First-principles data

Q: What does rev-vdW-DF2 give for an adsorbed Mn monomer on ML 1T-HfSe2 (remark: the same calculation in r2SCAN+rVV10 missed its lab check on barriers; a closer site of lower spin may have been missed)?
A: The hopping barrier along the easiest diffusion direction is 0.626 eV.

Q: What does rev-vdW-DF2 give for the decomposition HCOOH* → HCO* + OH* at 1.2 (EtCp) nm⁻² precoverage on Ir(111) (periodic surface cell of 1.61 square nanometres)?
A: The C-O separation at the saddle point for the dissociating bond is 1.91 Å, the imaginary frequency of the transition state (magnitude, rigid slab) is 252 cm-1, the net Bader charge on the adsorbate in the activated complex is -0.62 e and the ZPVE correction to the forward barrier height is -0.02 eV.

Q: What does r2SCAN+rVV10 give for B1-phase AlN with B occupying 4.17% and Lu occupying 4.17% of cation sites (0 GPa, Al44B2Lu2N48 quasirandom supercell, single configuration)?
A: The mean Bader charge on Al atoms is 2.54 e, the mean Bader charge on Lu atoms is 1.95 e, the mean Bader charge on B atoms is 2.26 e and the mean Bader charge on N atoms is -2.50 e.

Q: What does HSE06 on r2SCAN+rVV10 geometries give for Hf0.5Zr0.5O2 + 12.5 at.% Eu (cation basis), orthorhombic Pbca, antipolar, with 3.12% of O sites empty to balance the dopant charge (0 GPa, Hf14Zr14Eu4O62 quasirandom supercell, single configuration) (remark: not checked against measurements)?
A: The energy relative to the polar orthorhombic Pca2_1 phase is 1.7 meV per formula unit.

Task: estimate the HSE06 on r2SCAN geometries result for bulk BP (F-43m) in which Si substitutes for 6.25% of the P (N_Si = 2.7×10²¹ cm⁻³) (periodic charge-neutral doping, pristine r2SCAN lattice constants, SOC not included) (remark: not checked against measurements).
Answer: doping-induced valence band edge shift (aligned at the host cores) 0.367 eV, unfolded spectral weight of the valence band maximum 93 %, Si character at the top of the valence band 5.5 %, ΔEC on doping (host-core aligned) 0.137 eV, CBM spectral weight 99 % and proportion of the CBM wavefunction residing on Si 2.3 %

Q: What does PBEsol ΔSCF on r2SCAN+rVV10 geometries give for a surface Hf atom (bonded to 6 O, and to N of the adsorbate; 3.2 Å below the adsorbate-free surface's top heavy atom) beside intact adsorbed HNEt2 on amorphous HfO2 with 6.7 OH per nm² (coverage 0.84 per nm²) (remark: its lab check passed, but had no case like this; one small patch, and a learned potential made the glass; its calibration, in a metal, may not carry over; less sure for a transition metal in a compound)?
A: The EB(Hf 4f7/2) (adsorbate-free surface E_vac = 0, calibrated to one experimental line) is 20.37 eV.

Task: estimate the r2SCAN with HSE06 band edges result for a substitutional Nb impurity at the Li site in ferroelectric LiTaO3 (space group R3c, No. 161) (remark: an unsure finite-size correction).
Answer: no-phonon line energy for hole trapping by the defect in charge state +3 3.86 eV, Franck-Condon shift dFC for capture of a hole by a center of charge +3 1.16 eV, mean phonon energy Eph for capture of a hole by the +3 charge state 72 meV, lower limit of the Huang-Rhys parameter for hole capture at q = +3 16.1, classical NMP hole-capture barrier (initial charge state +3) 1.56 eV and luminescence band width at 300 K for capture of a hole by the defect with charge +3 0.73 eV

Q: What does r2SCAN with semicore states give for an O atom (bonded to 1 In, 1 Ga and 2 Zn at 1.98 to 2.13 Å) in amorphous phase of In-Ga-Zn-O with 2:1:2 cation stoichiometry (pristine structure from quench run 6) (remark: such values missed their lab check; a learned potential made the glass)?
A: The electric quadrupole coupling constant C_Q of the O-17 nucleus is -2.34 MHz.

Task: estimate the rev-vdW-DF2 result for the band of the Mo-F stretch of F bonded to Mo (one mode per cell) at the reacting site after the step MoF6 → MoF5* + F* on clean W(110) (slab model with a cell area of 1.1 nm²) (remark: not checked against measurements; the product may have lower forms).
Answer: surface-normal component of the infrared intensity per cell 110 km/mol

Q: What does r2SCAN ΔSCF give for a defect pair of a substitutional Sn impurity at the In site and the P vacancy in ZB InP (charge 0, atom: P with 3 In at 2.56 to 2.57 Å and 1 Sn at 2.64 Å, 2.6 Å from the defect) (remark: such values missed their lab check, which had only other elements; one k-point can split like atoms by about 0.3 eV)?
A: The P 2p BE shift vs. pristine crystal is -0.03 eV, the P 2p initial-state CLS vs. defect-free bulk is 0.04 eV and the final-state relaxation contribution to the P 2p BE shift from the perfect-lattice value is -0.07 eV.

Task: estimate the harmonic transition-state theory on optB88-vdW//rev-vdW-DF2 result for SiH3N(CH3)2(ads) → N(CH3)2(ads) + SiH3(ads) on Si-terminated MoSi2(112) (tetragonal phase) precovered with 8.1×10¹⁴ Cl atoms/cm² (periodic surface cell of 1.24 square nanometres) (remark: the same calculation in rev-vdW-DF2 missed its lab check on clean surfaces' barriers; the surface itself rearranges; the layer has a lower arrangement that the search missed; the layer rearranges into a higher form than its reference, and a lower one may exist; may include a further rebuilding of the surface; may be too fast, as any rise to the separated fragments isn't counted).
Answer: log10 kf(200 °C) in s⁻¹ -25.5, log10 kf(300 °C) in s⁻¹ -19.2 and log10 kf(400 °C) in s⁻¹ -14.8

Q: What does ωB97M-V/SMD//B3LYP-D4 give for the aqueous oxidation of the Si-C bond of Si(OH)F2-CH2SiH3 (a cluster model of SiC or SiCO) by peracetic acid (3 further explicit waters, etchant at 1 mol/L, multistep oxidation) (remark: this method missed its lab check; probably too high, as this functional overestimates saddles with a long O-O bond)?
A: The electronic energy of the third transition state relative to the separated reactants (C-O forms, Si-C breaks and O-O breaks) is 58.8 kJ/mol.